Simulation summary

With r²SCAN+rVV10, we obtain for In2AlF5 in Cmcm an electrons per atom (filled shells, In 5s) of 1.7, a band centre from the valence band top (filled shells, In 5s) of -1.77 eV, an electrons per atom (filled shells, In 5p) of 0.5, a band centre from the valence band top (filled shells, In 5p) of -3.75 eV, an electrons per atom (filled shells, Al 3p) of 0.6 and a band centre from the valence band top (filled shells, Al 3p) of -6.23 eV.
Calculations on PtPd$_4$Ni in P2/m, no. 10 with r2SCAN yield an electrons per atom (filled shells, Ni 3d) of 8.6, a band centre from the Fermi level (filled shells, Ni 3d) of -2.44 eV, an electrons per atom (filled shells, Pd 4d) of 9.3, a band centre from the Fermi level (filled shells, Pd 4d) of -2.77 eV, an electrons per atom (filled shells, Pt 5d) of 9.0 and a band centre from the Fermi level (filled shells, Pt 5d) of -3.24 eV.
With r2SCAN, we obtain for Sc$_2$Y$_5$La$_5$ in C2/m, no. 12 an electrons per atom (filled shells, La 5d) of 2.6, a band centre from the Fermi level (filled shells, La 5d) of -0.97 eV, an electrons per atom (filled shells, La 4f) of 0.1, a band centre from the Fermi level (filled shells, La 4f) of -0.56 eV, an electrons per atom (filled shells, Y 4d) of 1.9 and a band centre from the Fermi level (filled shells, Y 4d) of -0.87 eV.
With r2SCAN, we obtain for In$_6$Au$_4$K in P-6m2, no. 187 an electrons per atom (filled shells, In 5p) of 2.0 and a band centre from the Fermi level (filled shells, In 5p) of -3.61 eV.
Calculations on C$_{13}$H$_{11}$NOS in P2$_1$, no. 4 with r²SCAN+rVV10 yield an electrons per atom (filled shells, C 2p) of 2.8, a band centre from the valence band top (filled shells, C 2p) of -4.75 eV, an electrons per atom (filled shells, H 1s) of 0.7, a band centre from the valence band top (filled shells, H 1s) of -5.88 eV, an electrons per atom (filled shells, O 2p) of 4.7 and a band centre from the valence band top (filled shells, O 2p) of -3.62 eV.
With r²SCAN+U, we obtain for FeMnSi$_2$O$_6$ in C2/c, no. 15 an electrons per atom (filled shells, Mn 3d) of 5.2, a band centre from the valence band top (filled shells, Mn 3d) of -2.26 eV, an electrons per atom (filled shells, Fe 3d) of 6.2, a band centre from the valence band top (filled shells, Fe 3d) of -3.21 eV, an electrons per atom (filled shells, Si 3p) of 0.9 and a band centre from the valence band top (filled shells, Si 3p) of -6.09 eV.
Calculations on C$_{10}$H$_{16}$Cl$_3$N$_5$Os in C2/c, no. 15 with r²SCAN+rVV10 yield an electrons per atom (filled shells, H 1s) of 0.6, a band centre from the valence band top (filled shells, H 1s) of -5.38 eV, an electrons per atom (filled shells, Cl 3p) of 5.5 and a band centre from the valence band top (filled shells, Cl 3p) of -2.08 eV.
Calculations on RbB$_3$O$_5$ in P2$_1$2$_1$2$_1$, no. 19 with r2SCAN yield an electrons per atom (filled shells, Rb 4p) of 6.0, a band centre from the valence band top (filled shells, Rb 4p) of -8.31 eV, an electrons per atom (filled shells, B 2p) of 1.1, a band centre from the valence band top (filled shells, B 2p) of -4.91 eV, an electrons per atom (filled shells, O 2p) of 4.9 and a band centre from the valence band top (filled shells, O 2p) of -2.83 eV.
Calculations on RbFeSe$_2$O$_8$ in P321, no. 150 with r²SCAN+U yield an electrons per atom (filled shells, Rb 4p) of 6.0, a band centre from the valence band top (filled shells, Rb 4p) of -7.77 eV, an electrons per atom (filled shells, Fe 3d) of 5.6, a band centre from the valence band top (filled shells, Fe 3d) of -5.98 eV, an electrons per atom (filled shells, Se 4p) of 1.4 and a band centre from the valence band top (filled shells, Se 4p) of -5.32 eV.
With r2SCAN, we obtain for RuScSb in Pnma, no. 62 an electrons per atom (filled shells, Sb 5p) of 3.5 and a band centre from the Fermi level (filled shells, Sb 5p) of -4.07 eV.
Calculations on CuPd$_6$Mo in P4/mmm, no. 123 with r2SCAN yield an electrons per atom (filled shells, Mo 4d) of 5.0, a band centre from the Fermi level (filled shells, Mo 4d) of -3.13 eV, an electrons per atom (filled shells, Pd 4d) of 9.3, a band centre from the Fermi level (filled shells, Pd 4d) of -3.04 eV, an electrons per atom (filled shells, Cu 3d) of 9.8 and a band centre from the Fermi level (filled shells, Cu 3d) of -1.92 eV.
Calculations on Sn$_5$Ni$_5$NbTi$_4$ in R3m, no. 160 with r2SCAN yield an electrons per atom (filled shells, Sn 5s) of 1.4, a band centre from the Fermi level (filled shells, Sn 5s) of -8.57 eV, an electrons per atom (filled shells, Sn 5p) of 3.2 and a band centre from the Fermi level (filled shells, Sn 5p) of -3.51 eV.
With r²SCAN+rVV10, we obtain for SrGa4Te7 in Pmn21 an electrons per atom (filled shells, Ga 4s) of 1.1, a band centre from the valence band top (filled shells, Ga 4s) of -6.86 eV, an electrons per atom (filled shells, Ga 4p) of 1.9, an electrons per atom (filled shells, Te 5s) of 1.7, a band centre from the valence band top (filled shells, Te 5s) of -10.62 eV and an electrons per atom (filled shells, Te 5p) of 4.4.
With r2SCAN, we obtain for AmCaBaSbO$_6$ in C2/c, no. 15 an electrons per atom (filled shells, Sb 5s) of 0.7, a band centre from the valence band top (filled shells, Sb 5s) of -9.42 eV, an electrons per atom (filled shells, Sb 5p) of 1.1, a band centre from the valence band top (filled shells, Sb 5p) of -6.22 eV, an electrons per atom (filled shells, O 2p) of 5.0 and a band centre from the valence band top (filled shells, O 2p) of -3.94 eV.
With r²SCAN+rVV10, we obtain for AlLa$_3$O in Cmcm, no. 63 an electrons per atom (filled shells, O 2p) of 4.7 and a band centre from the Fermi level (filled shells, O 2p) of -5.02 eV.
With r2SCAN, we obtain for RuMnTaTi in F-43m, no. 216 an electrons per atom (filled shells, Ti 3d) of 2.8, a band centre from the Fermi level (filled shells, Ti 3d) of -2.48 eV, an electrons per atom (filled shells, Ta 5d) of 3.9, a band centre from the Fermi level (filled shells, Ta 5d) of -3.05 eV, an electrons per atom (filled shells, Mn 3d) of 6.0 and a band centre from the Fermi level (filled shells, Mn 3d) of -1.68 eV.